Computed values

According to DFT-PBEsol, SrCa₂TeO₆ (R-3) has a static k value of 12.
At the DFT-PBEsol level, AlSiP (P3m1) shows a cell volume per atom of 20 Å^3/atom.